Calculations on the (010) surface of Mg5Rh6Te in Cmmm (19.7 Å film) with BEEF-vdW yield a work function of 4.35 eV.
Calculations on tetragonal Mg2BaSi2 in I4/mmm with DFT (r2SCAN) yield a density of states within about 0.4 eV of the Fermi level of 0.235 states/eV per atom.
With DFT (LDA), we obtain for monoclinic Ti8C3N2 in C2/m a density of states within about 0.4 eV of the Fermi level of 0.484 states/eV per atom.
With DFT (r2SCAN), we obtain for the (11-20) surface of rhombohedral GaCu2NiSc4 in R-3m (6.8 Å film) a work function of 3.71 eV.